When an As atom (bonded to 2 Ga at 2.43 to 2.52 Å and 2 In at 2.64 to 2.66 Å; 4.0 Å from the defect's centre; 4.9 Å into the In0.5Ga0.5As from the interface) at an As vacancy (charge +1; 4.8 Å into the In0.5Ga0.5As from the interface) in a stack of Al$_{2}$O$_{3}$ film on a cation-terminated (001) In$_{0.5}$Ga$_{0.5}$As substrate is calculated with HSE (remark: one small model of the interface; the alloy is an ordered stand-in), the q_As (IAO, ground state) is -0.16 e.